{"formula": "Al0.67Sc0.33N:Mg (layered hexagonal, planarity enforced, Mg = 18.8% of cations, compensating V_N = 6.25% of N sites)", "case": "zero pressure, one Al23Sc16Mg9N45 SQS", "xc": "HSE06 on r2SCAN+rVV10 geometries", "remark": "this method missed its lab check", "calculated band-gap energy (counting any defect levels) [eV]": 1.7}
{"formula": "rutile TiO2 with 1 Al for Ti and 1 Ta for Ti in 8 formula units", "case": "lowest arrangement found, (101) film clamped to the lattice of RuO2, space group P1", "xc": "r2SCAN+rVV10", "remark": "not checked against measurements; for one orientation of the dopants", "calculated band-gap energy [eV]": 2.4}
{"formula": "Al-doped polar orthorhombic HfO2 (Pca2₁) with Al on 6.25% of cation sites and charge-compensating vacancies on 1.56% of O sites", "case": "Hf30Al2O63 SQS supercell, one configuration, matched to the polar phase's (001) plane at +3% biaxial strain, own lowest-energy orientation", "xc": "DFT-LDA", "remark": "not checked against measurements", "calculated band-gap energy (counting any defect levels) [eV]": 3.7}
{"formula": "TiO2:Al,Li (rutile, 2 Al_Ti + 2 Li_i in 8 f.u.)", "case": "lowest-energy configuration found, zero stress, space group C2", "xc": "GGA-PBEsol", "remark": "not checked against measurements", "calculated band-gap energy [eV]": 2.3}
{"formula": "Sc-substituted Pbca Hf0.5Zr0.5O2 (antipolar orthorhombic), Sc/(all cations) = 6.25%, compensating O vacancy site fraction = 1.56%", "case": "Hf15Zr15Sc2O63 SQS supercell, one configuration, matched to the polar phase's (111) plane at 0% biaxial strain, own lowest-energy orientation", "xc": "r2SCAN+rVV10", "remark": "not checked against measurements", "calculated band-gap energy (counting any defect levels) [eV]": 4.0}
{"formula": "Y- and F-doped o-ZrO2 (Pca2₁), Y on 6.25% of cation sites and F on 3.12% of anion sites", "case": "stress-free, single Zr30Y2O62F2 special quasirandom structure, collective polarization reversal through the nonpolar tetragonal intermediate", "xc": "HSE06 on r2SCAN+rVV10 geometries", "calculated band-gap energy (at the transition state) [eV]": 5.8}
{"formula": "Ta- and N-doped o-Hf0.5Zr0.5O2 (Pca2₁), Ta on 3.12% of cation sites and N on 1.56% of anion sites", "case": "stress-free, single Zr16Hf15TaO63N special quasirandom structure, collective polarization reversal through the nonpolar tetragonal intermediate", "xc": "HSE06 on r2SCAN+rVV10 geometries", "calculated band-gap energy (at the transition state) [eV]": 5.3}
{"formula": "monoclinic (P21/c) Hf0.5Zr0.5O2 with Nb on 12.5% of the cation sites and N on 6.25% of the anion sites", "case": "stress-free, one quasi-random Hf14Zr14Nb4O60N4 cell", "xc": "r2SCAN+rVV10", "remark": "not checked against measurements", "calculated band-gap energy (counting any defect levels) [eV]": 3.1}